Simulation summary

r²SCAN run on Ga2 In3 P2 Sb3 [C2], +0.8% biaxial strain in the (010) plane finished: lattice constant a = 13.76 Å, lattice constant b = 6.083 Å, lattice constant c = 9.685 Å, density = 5.253 g/cm³, mean distance to the nearest neighbour = 2.523 Å, shortest distance from Sb to its first shell of neighbours = 2.653 Å